HSE run on Sn2HgSe3 in C2/c finished: theoretical widest band gap in the vicinity of the Fermi level = 0.726 eV, theoretical energy gap between occupied and unoccupied states = 0.726 eV
HSEsol+SOC run on ordered In0.25Al0.75N in R3m, #160, (11-20) surface plane, 8.0 Å thin film finished: theoretical bandgap = 2.37 eV
PET-OMAD-S (machine-learned potential) run on Y6Cu6TeSe2 in P-62m, #189 finished: Voigt–Reuss–Hill shear modulus = 26.71 GPa, modulus of elasticity (Hill average) = 71.58 GPa, frequency of the highest optical mode at Γ in the computed cell = 269.5 1/cm, mixing enthalpy with respect to P-6m2 Y2Cu2Te and P-6m2 Y2Cu2Se = 3.502 meV per atom, Poisson's ratio (Hill) = 0.340, longitudinal wave speed cL in a polycrystal = 4.208 km s⁻¹
DFT-LDA run on 1T-TiS2, atomically thin sheet, 3 monolayers finished: cleaving energy = 0.42 J m⁻²
GGA-PBEsol run on CaAgF4 in I41/a, #88, (001) surface plane, 10.1 Å thin film finished: surface energy per unit area = 0.34 J m⁻²
HSE run on Pt2AgB in R3m, #160, (11-20) surface plane, 4.5 Å thin film finished: theoretical bandgap = 0.00 eV
HSE run on GaAlNP in Cm, #8, neutral v_N (site 1 of 3), 36-atom simulation cell finished: theoretical widest band gap in the vicinity of the Fermi level = 0.701 eV, theoretical energy gap between occupied and unoccupied states = 0.000 eV
SCAN+rVV10 run on MgAs3P in Pc, #7 finished: median energy of optical excitations = 4.048 eV
r²SCAN run on Ru6NiCu2Al5 in P4mm, #99, Fe_Ru (site 3 of 6), dopant: Fe, 16.7% finished: highest spin magnetic moment among all atomic sites = 2.374 Bohr magnetons
GGA-PBEsol run on WMoCr in P4/nmm, #129, (100) surface plane, 7.6 Å thin film finished: workfunction = 4.14 eV
HSE run on Sr2Au3Ga4Bi in P-4m2, #115, neutral v_Au (8-fold site), 30-atom simulation cell finished: density of states N(E) averaged over approximately EF ± 0.4 eV = 0.306 states/eV per atom
HSE06+D3(BJ) run on ZrS3 in P21/m, I substituting for S (site 2 of 3), 1 in 24 (remark: doubtful: it includes the strain energy of another functional's geometry) finished: substitution energy = 0.88 eV
MACE-MPA-0 (machine-learned potential) run on Be2Hf in P6/mmm, #191, (11-20) surface plane, 3.8 Å thin film finished: surface energy per unit area = 2.21 J m⁻²
r²SCAN run on Au14AgAl in P4/mmm, #123, neutral v_Au (site 4 of 5), 32-atom supercell, referenced to the pure elements finished: E_f = 0.42 eV
HSE run on YZr3N4 in Pm-3m finished: density of states N(E) averaged over approximately EF ± 0.4 eV = 0.244 states/eV per atom
PET-OMat-S (machine-learned potential) run on TaFeCo4 in F-43m, #216, Sc_Ta, sublattice concentration 1/4 finished: substitution energy = -0.22 eV